At the DFT-r2SCAN level, Cd₄Al₆O₁₂Te (I-43m, no. 217) shows a ⟨ε_static⟩ of 7.0, an average polar optical phonon (POP) energy of 49 meV and an average phonon energy ⟨ħω⟩ of 50 meV.
According to DFT-r2SCAN, half-Heusler TiPtSn (F-43m) has a ⟨ε_static⟩ of 23.9, an average polar optical phonon (POP) energy of 29 meV and an average phonon energy ⟨ħω⟩ of 21 meV.